DFT results

crystal & symmetry & case & theory & remark & result \\
\hline
NiCoSi$_4$ & Pmmn & $\mathrm{Al_{Si}}$ (10-fold site), 1 out of 16 & DFT-PBE & - & density of states within about 0.4 eV of the Fermi energy 0.228 states/eV per atom \\
GeSi$_2$ & Cm & $\mathrm{As_{Si}}$ (site 8 of 8), 1 out of 16 & DFT-PBEsol & - & substitution energy 0.40 eV \\
RuOs$_3$GeSn$_3$ & P1 & - & DFT-PBEsol & - & average distance between Os and its 13 nearest neighbours 2.914 Å \\
Co5O8 & F-43m & Zn substituting for Co (4-fold site), 1 in 10 & DFT (LDA) & doubtful & density of states within about 0.4 eV of the Fermi energy 0.682 states/eV per atom; degree of spin polarisation around E$_F$ -46.24 % \\
Hf3Zr2N5 & C2/m & O substituting for N (next to 6 Hf), 1 in 15 & DFT-r2SCAN & - & density of states within about 0.4 eV of the Fermi energy 0.310 states/eV per atom \\
NbVO$_4$ & Pmn2$_1$ & - & r2SCAN+rVV10 & - & calculated energy gap 0.00 eV \\
Cr3GeN & P-421m & (100) surface, 5.3 Å film & PET-MAD-S 1.6 (machine-learned potential) & - & specific surface energy 2.09 J/m² \\
epsilon-FeSi & P2$_1$3 & (001) facet, film 4.4 angstroms in thickness & DFT-r2SCAN & doubtful & workfunction 4.70 eV \\
ordered Mg$_{0.5}$Hg$_{0.5}$Se$_{0.5}$Te$_{0.5}$ & R3m & (11$\bar{2}$0) facet, film 11.1 angstroms in thickness & DFT-HSE06 & - & calculated minimum direct band gap 1.725 eV \\
ordered Hf$_{0.5}$Zr$_{0.5}$N & P$\bar{6}$m2 & (11$\bar{2}$0) facet, film 4.7 angstroms in thickness & revPBE & doubtful: it includes the strain energy of another functional's geometry & specific surface energy 2.50 J/m² \\
ordered Cs$_{0.25}$Rb$_{0.75}$Cl & Pm$\bar{3}$m & - & CHGNet 0.3.0 (machine-learned potential) & - & energy relative to the composition-weighted average of CsCl and RbCl in their Fm$\bar{3}$m forms 5.753 meV per atom \\
PbSe & - & (001)-cut slab, approximately 9 Å thick, with Sn on the outermost Pb sites & DFT-PBEsol & - & conduction band minimum below the vacuum level 4.08 eV \\